Computed values

r²SCAN gives Ni at the Σ13 (510)[001] symmetric tilt grain boundary in bcc Mo (interstitial, 1.32 solute atoms per nm²) a shortest Ni-Mo distance of 2.44 Å, a Bader charge of the Ni solute of -0.89 e and an expansion normal to the boundary, relative to the clean one of 0.11 Å.
HSE06 on r²SCAN geometries gives 4H-SiC (P63mc) with a substitutional Be concentration of 3.0×10²¹/cm³ (6.25% of C lattice sites) (neutral dopant in a periodic supercell, quasi-cubic site with 4 Si neighbors, undoped r2SCAN lattice parameters, 3m site symmetry, without SOC) (remark: not checked against measurements; another form is close in energy, and other methods may prefer it; the valence band edge is ill-defined) a computed mean energy of the third-lowest minority-spin impurity band in the gap (above the valence band edge) of 1.94 eV, a computed bottom of the third-lowest minority-spin impurity band in the gap (above the valence band edge) of 0.94 eV, a computed top of the third-lowest minority-spin impurity band in the gap (above the valence band edge) of 2.72 eV, a filling of the third-lowest minority-spin impurity band in the gap of 14 %, a share on Be of the third-lowest minority-spin impurity band in the gap of 30 % and a share on Be's neighbors of the third-lowest minority-spin impurity band in the gap of 35 %.
r²SCAN+rVV10 gives the reaction Zr(NMe2)2* + F* + Ga(NMe2)3(g) → Zr(NMe2)3* + GaF(NMe2)2(g) at a top Zr atom (originally bonded to 6 F; already out on the surface, 6.4 Å from its lattice site) on F-terminated m-ZrO$_{2}$($\bar{1}$11) (18.0 F nm⁻²) (on a reconstructed surface, cell area 1.33 nm²) (remark: not checked against measurements; includes a rearrangement of the surface; the last uptake includes an O atom's return to its site; the surface has many rebuilt forms, and lower ones may exist; the surface is metastable, as it has a lower form) a reaction energy of the ligand's uptake of 0.79 eV.
PBEsol on HSE06 geometries gives a pair made of a carbon-for-oxygen substitution and a chlorine-for-oxygen substitution in β-Ga$_{2}$O$_{3}$ (charge 0, spin 1/2, on the O site with 3 Ga at a mean 1.91 Å and the O site with 4 Ga at a mean 2.01 Å, about Cs symmetry, nucleus: Cl with 3 Ga at 2.21 to 2.49 Å, part of the defect, 2.92 Å from the atom with the most spin) (remark: this charge is never the stable one) a quadrupole coupling eQVzz/h of ³⁵Cl of -17.2 MHz and a net spin on the atom (in its Voronoi cell) of 0.013 electrons.
r²SCAN gives an O atom (bonded to 3 In and 1 Ga; 3.20 Å from the defect) at an O vacancy (charge 0; the missing O was bonded to 2 In and 1 Ga; nearest metals Ga at 1.6 Å, In at 1.9 Å, In at 2.6 Å, Ga at 3.1 Å and In at 3.6 Å) in amorphous In-Ga oxide (In:Ga = 2:1) (remark: not checked against measurements; a learned potential made the glass; with the core hole its sign may differ) an initial-state O 1s binding-energy shift (relative to its element's mean in the defect-free film) of -0.18 eV and an initial-state O 1s binding-energy shift (relative to the same atom without the defect) of -0.10 eV.
HSE06 predicts that a pair made of a hafnium-for-aluminum substitution and an aluminum-site vacancy in alpha-Al$_{2}$O$_{3}$ (charge +2, spin 2, about C1 symmetry, nucleus: Al with 6 O at 1.82 to 1.95 Å, 1.95 Å from the atom with the most spin, mean of 2 alike) (remark: the ground state is unsure; the isotropic part lacks core polarization) has a principal ²⁷Al hyperfine value (smallest in size) of -8.46 MHz, a principal ²⁷Al hyperfine value (middle in size) of -8.73 MHz and a principal ²⁷Al hyperfine value (largest in size) of -9.64 MHz.
HSE06 gives a pair made of a germanium-for-aluminum substitution and an aluminum-site vacancy in wurtzite AlN (charge +1, spin 3/2, about Cs symmetry, nucleus: N with 3 Al at 1.88 to 1.89 Å, with the most spin, mean of 2 alike) a net p spin on the atom (in its PAW sphere) of 0.516 electrons.
r²SCAN predicts that an O atom (neighbours Ga at 1.86 Å (which has 3 O), Zn at 1.96 Å (4 O), Zn at 2.02 Å (5 O), Zn at 2.03 Å (5 O); 2.9 Å from the defect) at an O vacancy (charge 0; the missing O was bonded to 1 In, 1 Ga and 2 Zn; nearest metals Ga at 1.4 Å, Zn at 1.6 Å, Zn at 1.7 Å, In at 2.7 Å and Zn at 3.3 Å) in amorphous In-Ga-Zn oxide (In:Ga:Zn = 5:1:6) (remark: not checked against measurements; a learned potential made the glass; with the core hole its sign may differ) has an initial-state O 1s binding-energy shift (relative to its element's mean in the defect-free film) of 0.43 eV and an initial-state O 1s binding-energy shift (relative to the same atom without the defect) of -0.15 eV.
r²SCAN+rVV10 gives Zn-substituted SrHfO$_{3}$ perovskite (1 Zn replacing Hf, 1 O vacancy, 8-f.u. cell) (most stable configuration found, fully relaxed cell, P1 symmetry) (remark: not checked against measurements) a mean bond length of Sr of 2.687 Å, a shortest bond of Sr of 2.495 Å, an effective coordination number of Sr of 8, a largest displacement of Sr from its ideal site of 0.22 Å, a mean bond length of Hf of 2.065 Å and a shortest bond of Hf of 1.889 Å.
optB88-vdW//rev-vdW-DF2 predicts that the reaction Co(iPr-dad)2* → Co(iPr-dad)* + iPr-dad* on Si-terminated CoSi2(111) precovered with 5.4 Cl per nm² (1.49 nm² cell, iPr-dad: 1,4-diisopropyl-1,4-diazabutadiene) (remark: the same calculation in rev-vdW-DF2 missed its lab check on clean surfaces' barriers; DFT didn't follow the whole path; it binds differently on the clean surface) has an energy of the transition state less that on the clean surface, both relative to the gas of 0.47 eV.
rev-vdW-DF2 gives gaseous Al2(C4H11OSi)2(CH2SiMe3)4 (C4H11OSi has SMILES C[Si](C)(C)C[O-], CH2SiMe3 has SMILES C[Si](C)(C)[CH2-]) (from the crystalline phase in P$\bar{1}$ with Z$_{prim}$ = 2, hypothetical structure borrowing the Ga analogue's packing) a dipole moment of 0.00 D, a lowest harmonic wavenumber of 12 cm-1, a mean Al-O bond length of 1.872 Å and a mean Al-C bond length of 1.971 Å.
ωB97M-V/SMD//B3LYP-D4 gives the aqueous cleavage of the Si-Sb bond of SiH2(OH)-SbH2 (a cluster model of antimony-doped silicon) by HF with H3O⁺ (associative route in 1 M pre-associated etchant with 3 extra explicit solvent waters) (remark: this method missed its lab check) a Gibbs energy of the reactant complex relative to the separated reactants (25 °C) of 18.8 kJ/mol, a Gibbs energy of the first transition state relative to the separated reactants (Si-F forms and H transfer, 25 °C) of 67.5 kJ/mol, a Gibbs energy of the intermediate relative to the separated reactants (adduct, 25 °C) of 62.5 kJ/mol, a Gibbs energy of the second transition state relative to the separated reactants (Si-Sb breaks and H transfer, 25 °C) of 71.2 kJ/mol and a Gibbs energy of the product complex relative to the separated reactants (25 °C) of -75.6 kJ/mol.
r²SCAN + Landauer transport gives F interstitials at the Σ7 (321)[$\bar{1}$11] STGB in CsCl-type NiAl (with 1.09 solute atoms per square nanometre) (remark: this method missed its lab check on pure metals' clean boundaries; may not be converged) a specific resistance added to the clean boundary's of 0.117 fΩ m².
r²SCAN+rVV10 predicts that La-doped monoclinic HfO$_{2}$ (P21/c) with La on 12.5% of cation sites and charge-compensating vacancies on 3.12% of O sites (epitaxially strained to the (111) plane of the polar phase at +2% biaxial strain, in its own lowest-energy orientation, single Hf$_{28}$La$_{4}$O$_{62}$ SQS) has a mean Bader charge of La of 2.15 e.
ωB97M-V//ωB97X-D3(BJ) gives the gas-phase abstraction Rh(MeCp)(chd) + CH3 → Rh(cyclo[C(CH2)CHCHCHCH])(chd) + CH4 (chd: 1,3-cyclohexadiene) a Eckart tunneling factor at the highest transition state (100 °C) of 8.8, a Eckart tunneling factor at the highest transition state (200 °C) of 3.5, a Eckart tunneling factor at the highest transition state (300 °C) of 2.3 and a Eckart tunneling factor at the highest transition state (400 °C) of 1.8.
r²SCAN on HSE06 geometries predicts that a pair made of a nitrogen-for-oxygen substitution and a tantalum-for-hafnium substitution in monoclinic HfO$_{2}$ (P2$_{1}$/c, monoclinic) (charge +1, spin 1/2, on the O site with 3 Hf at a mean 2.08 Å, about C1 symmetry, nucleus: N with 1 Ta at 2.02 Å and 2 Hf at 2.16 to 2.22 Å, part of the defect and with the most spin) (remark: this charge is never the stable one) has a quadrupole coupling eQVzz/h of ¹⁴N of 6.08 MHz and a net spin on the atom (in its Voronoi cell) of 0.810 electrons.
harmonic transition-state theory on RPBE//rev-vdW-DF2 gives the reaction Rh(EtCp)(CO)2* → Rh(CO)2* + (EtCp)* on Rh(111) precovered with 5.7 NH per nm² (surface cell area 1.57 nm²) (remark: DFT didn't follow the whole path; may be too fast, as any rise to the separated fragments isn't counted) a log10 of the forward rate constant in s⁻¹ (200 °C) of -8.1, a log10 of the forward rate constant in s⁻¹ (300 °C) of -4.5, a log10 of the forward rate constant in s⁻¹ (400 °C) of -2.0 and a log10 of the reaction probability per collision from the gas (300 °C, if the layer doesn't block it) of -22.8.
HSE06 ΔSCF on r²SCAN geometries gives a Ga atom (with a share of the trapped electrons; neighbours O at 1.91, 1.91 and 2.05 Å; nearest metal Ga at 2.47 Å; 2.55 Å from the defect) at interstitial H (charge -1; as a hydroxyl; nearest metals Ga at 2.3 Å, Zn at 2.4 Å, Ga at 2.6 Å, Ga at 3.1 Å and Zn at 3.2 Å) in amorphous Ga-Zn mixed oxide with a molar Ga-to-Zn ratio of 5:1 (remark: not checked against measurements; a learned potential made the glass; metals trap two of the electrons; without the cell's charged background, about 0.2 eV higher per unit of positive charge) a core-level Ga 2p binding-energy shift (relative to its element's mean in the defect-free film) of -0.49 eV.
r²SCAN with half a core hole predicts that an O atom (neighbours Ga at 1.91 Å (which has 4 O), Ga at 1.94 Å (5 O), Ga at 2.02 Å (4 O), Zn at 2.35 Å (4 O)) in amorphous Ga-Zn mixed oxide with a molar Ga-to-Zn ratio of 1:2 (1 eV broadening applied, energies calibrated with the experimental ZnO peak, for defect-free quenched realization 7 after reorganising to a lower-energy structure) (remark: not checked against measurements; a learned potential made the glass) has a peak cross-section of the O K-edge absorption (1st of 3 peaks) of 1.17 Mb, a peak cross-section of the O K-edge absorption (2nd of 3 peaks) of 1.33 Mb and a peak cross-section of the O K-edge absorption (3rd of 3 peaks) of 0.46 Mb.
RPBE-D3//r²SCAN+rVV10 gives SiMe3(NHSiMe3) adsorbed on bare rutile SnO2(110) (coverage 0.78 per nm², reacted: split into SiC3H10N (on O) and SiC3H9 (on O), 1 Si-C and 1 Si-N bonds opened and 1 C-N bond formed) (remark: not checked against measurements; electrons probably enter the slab's conduction band, so it's sensitive to the cell and method; depends on the slab's thickness; other products may be lower) a reactive adsorption energy from the gas (negative if exothermic) of -2.94 eV.
r²SCAN+rVV10 gives SiH2Cl2 adsorbed on hydroxylated monoclinic ZrO2(-111), with 2.3 terminal OH, 2.3 bridging OH and 2.3 H2O per nm² (coverage 0.75 per nm², intact) (remark: partly dissociated, with a bond stretched by over 18%; at best metastable, as a reacted form is lower in r2SCAN+rVV10; a bond of the surface opens) a net Bader charge on the adsorbate of 0.05 e and a vacuum level shift on adsorption of 0.19 eV.
HSE06 predicts that Ga on Mg's site next to interstitial H in MgO (Fm-3m) (charge -1, spin 1/2, about C3v symmetry, nucleus: Mg with 6 O at 2.01 to 2.12 Å, 4.29 Å from the atom with the most spin, mean of 3 alike) (remark: this charge is never the stable one) has a quadrupole coupling eQVzz/h of ²⁵Mg of -4.89 MHz, a field-gradient asymmetry η of 0.01, a net spin on the atom (in its Voronoi cell) of 0.010 electrons, a net s spin on the atom (in its PAW sphere) of 0.003 electrons, a net p spin on the atom (in its PAW sphere) of 0.002 electrons and a net d spin on the atom (in its PAW sphere) of 0.001 electrons.
HSE06 predicts that a pair made of a boron-for-carbon substitution and a fluorine interstitial defect in 4H-SiC (4H polytype, charge -1, spin 1/2, on the quasi-cubic site of C, about Cs symmetry, nucleus: C with 4 Si at 1.88 to 1.90 Å, 3.04 Å from the atom with the most spin, mean of 2 alike) (remark: this charge is never the stable one) has a principal ¹³C hyperfine value (smallest in size) of 7.53 MHz, a principal ¹³C hyperfine value (middle in size) of 7.66 MHz, a principal ¹³C hyperfine value (largest in size) of 16.2 MHz and a core-polarization part of the isotropic ¹³C hyperfine coupling of -2.60 MHz.
r²SCAN gives a molybdenum-for-gallium substitution in zinc-blende GaAs (F$\bar{4}$3m, cubic) (charge -1, atom: Mo with 4 As at 2.43 to 2.44 Å, part of the defect) a Bader charge of Mo (ground state) of 0.66 e.
r²SCAN-D4/SMD//B3LYP-D4 predicts that the aqueous cleavage of the Si-N bond of SiCl(OH)2-NHSiH3 (a cluster model of nitride with leftover Cl) by OH⁻ with N(CH3)4⁺ (associative route in 1 M pre-associated etchant with 3 extra explicit solvent waters) (remark: this method missed its lab check) has a Gibbs energy of the reactant complex relative to the separated reactants (25 °C) of -35.7 kJ/mol, a Gibbs energy of the first transition state relative to the separated reactants (Si-O forms and H transfer, 25 °C) of 25.3 kJ/mol, a Gibbs energy of the first intermediate relative to the separated reactants (adduct, 25 °C) of -26.8 kJ/mol, a Gibbs energy of the second transition state relative to the separated reactants (H transfer, 25 °C) of 28.1 kJ/mol, a Gibbs energy of the second intermediate relative to the separated reactants (adduct, 25 °C) of 2.3 kJ/mol and a Gibbs energy of the third transition state relative to the separated reactants (Si-N breaks, 25 °C) of 5.1 kJ/mol.
RPBE//rev-vdW-DF2 predicts that ZrBr adsorbed on Al-terminated D023-ZrAl$_{3}$(110) (remark: the same calculation in rev-vdW-DF2 missed its lab check) has a formation energy (against Zr(s), HBr(g) and H2(g)) of -2.09 eV.
PBEsol on r²SCAN geometries gives vacancy-mediated migration of silver in tetragonal Al$_{3}$Nb (I4/mmm, tetragonal) (on the Al sublattice, in a pair with one Al vacancy) (remark: not checked against measurements; activation energies built on it missed their lab check) a migration barrier (within the (001) plane) of 1.48 eV, a upper bound on the migration barrier (in all three dimensions) of 1.64 eV and a top of the highest hop in which the guest moves (above the lowest guest-vacancy pair) of 1.51 eV.
optB86b-vdW on r²SCAN geometries predicts that vacancy-mediated migration of zinc in hexagonal Zr (P6$_{3}$/mmc, hexagonal) (on the Zr sublattice, in a pair with one Zr vacancy) (remark: not checked against measurements) has a migration barrier (within the (001) plane) of 0.83 eV, a upper bound on the migration barrier (in all three dimensions) of 0.89 eV, a top of the highest hop in which the guest moves (above the lowest guest-vacancy pair) of 0.83 eV and a solute-vacancy binding energy (positive if they attract) of 0.03 eV.
RPBE on rescaled rev-vdW-DF2 geometries predicts that the S_Si defect 2.1 Å beneath the Sc-terminated (010) surface of ScSi (axes c < a < b) (remark: the same calculation in rev-vdW-DF2 missed its lab check on pure metals; run without spin, though it may be magnetic) has a substitution energy (S taken from gaseous H2S minus H2, Si returned to solid Si) of -0.29 eV.
ωB97X-D3(BJ) predicts that the gas-phase formation of WCl$_{3}$F$_{3}$ and HCl from WCl$_{4}$F$_{2}$ and HF by protonolysis has a W-F distance (new bond in the first product) of 1.84 Å, a W-F Mayer bond order (new bond in the first product) of 1.09, a Hirshfeld charge on the W in the first product of 0.76 e, a H-Cl distance (new bond in the second product) of 1.28 Å and a H-Cl Mayer bond order (new bond in the second product) of 0.99.
harmonic transition-state theory on optB88-vdW//rev-vdW-DF2 predicts that the reaction Ir(CH2CHCHCH2)(Cp)* → Ir(cyclo[CCHCHCHCH])(CH2CHCHCH2)* + H* on Ir(100) (remark: the same calculation in rev-vdW-DF2 missed its lab check on barriers; an adsorbate's ring lies on the surface, and has nearly left its metal) has a log10 of the backward rate constant in s⁻¹ (300 °C, per site at unit coverages) of -27.7.
RPBE//rev-vdW-DF2 predicts that the reaction SiF2CH3* → CH3* + SiF2* on Pt(111) has an activation barrier from the adsorbed reactant of 0.71 eV.